First-principles data

- α-cristobalite SiO₂(101) surface with 4.9 single silanol groups per nm², band of the antisymmetric C-H stretch of CH3 bonded to Si (4 modes per cell) at the reacting site after the step O-H* + SiMe3(NEt2) → O-SiMe2(NEt2)* + CH4, simulation cell of 1.6 nm²: DFT-PBEsol (remark: not checked against measurements; the product may have lower forms) IR intensity per cell with the field normal to the surface 5.1 km/mol
- H-terminated Si(110) (apart from the reaction site), band of the O-H stretch of OH bonded to Si (one mode per cell) at the reacting site after the step H2O(g) → OH* + H* (at two bonded surface atoms (bare Si and bare Si)), simulation cell of 1.3 nm²: DFT-PBEsol (remark: not checked against measurements; the product may have lower forms) IR intensity per cell with the field normal to the surface 0.0 km/mol